crystal & space group & functional & incompressibility [GPa] \\
\hline
cubic As₆Be₄Ge₅Po & F-43m & DFT-r2SCAN & 72 \\
LiCuMgCrO4 & P2/m & r2SCAN+U & 150 \\
rhombohedral B₂BeO₄ & R-3 & DFT-PBEsol & 258 \\
cubic calcium magnesium silicide (CaMgSi) & F-43m & DFT-r2SCAN & 46 \\